compound, space group, system, functional, remark, result
model 2 of an amorphous SiO₂ film on amorphous InGaZnO₄, -, Si atom (bonded to 1 H at 1.53 Å and 3 O at 1.58 to 1.60 Å; bonded to the added H; 3.4 Å into the amorphous SiO2 from the interface) at an O vacancy with added 2 H (charge +2; 1.1 Å into the amorphous SiO2 from the interface) in a stack, r2SCAN ΔSCF on HSE06 geometries, atoms' shifts narrowly missed their lab check; one small model of the interface; the frozen core made Si's shifts 12% too large in test molecules, "Si 2p core-electron binding energy shift (ΔCEBE), zeroed at the interior average of the amorphous SiO₂ film without the defect 0.55 eV"
gold interstitial in amorphous La₂O₃, -, "charge state +1, averaged over cells", DD-PBE0 on r2SCAN geometries, not checked against measurements; a learned potential made the glass, migration barrier over 10 Å from the lowest-energy site 2.85 eV
α-cristobalite SiO2(101) with 4.9 single silanols per nm², -, "band of the O-H stretch of weakly hydrogen-bonded OH bonded to Si (the higher in wavenumber of 2 such; 2 modes per cell) at the reacting site before the step O-H* + Ru(EtCp)(dmpd) → O-Ru(dmpd)* + EtCpH (dmpd = 2,4-dimethylpentadienyl), 1.6 nm² cell", DFT (PBEsol), "not checked against measurements; rough, from few k-points", IR intensity per cell summed over both in-plane directions 790 km/mol
beta-SiC, -, "interstitial N atom, charge state +1, 2 unpaired electrons", HSE06 hybrid DFT, "from a small supercell, whose images affect the defect strongly", distance between N and its nearest C neighbour 1.32 Å; N–C stretching force constant for the nearest C atom 46.3 eV/Å²; radial distance R of the 2 nearest Si atoms from N 1.76 Å; spring constant along the N–Si axis for each of the 2 nearest Si atoms 15.1 eV/Å²
"HfO₂:Y,V (6.25 and 6.25 cat%, respectively) in the monoclinic P21/c phase", -, "σ = 0, single SQS configuration, Hf₂₈Y₂V₂O₆₄", DFT (PBEsol), not checked against measurements, E − E_Pca2_1 -50.2 meV per formula unit
Al7BN8, Cm, "Sc on Al's site, an ordered alloy, on the 4b site with 4 N neighbours at a mean 1.90 Å", HSE06 hybrid DFT, the carriers may be the host's own; a charge may not be stable; a further charge may be stable, lower limit of the stable charge states -2 e
amorphous indium gallium oxide with an atomic In:Ga ratio of 1:5, -, "Ga atom (with a share of the trapped electrons; neighbours O at 1.86, 1.88 and 1.92 Å; nearest metal Ga at 2.59 Å; 1.59 Å from the defect) at an O vacancy (charge 0; the missing O was bonded to 3 Ga; nearest metals Ga at 1.4 Å, Ga at 1.6 Å, Ga at 2.8 Å, Ga at 3.2 Å and Ga at 3.4 Å)", LAK on r2SCAN geometries, "such values missed their lab check; a learned potential made the glass; the sign means little, as η is near 1", quadrupole interaction constant C_Q of the ⁷¹Ga nucleus 11.5 MHz; EFG asymmetry parameter η 0.92
AlN, -, "vacancy–S defect pair (V_Al–S_N), charge 0, spin 1, about Cs symmetry, nucleus: Al with 4 N at 1.88 to 1.89 Å, 1.89 Å from the atom with the most spin, mean of 2 alike", DD-PBE0 on HSE06 geometries, the isotropic part lacks core polarization, isotropic ²⁷Al HFCC -12.7 MHz; ²⁷Al dipolar hyperfine coupling b (A∥ = a_iso + 2b) 0.62 MHz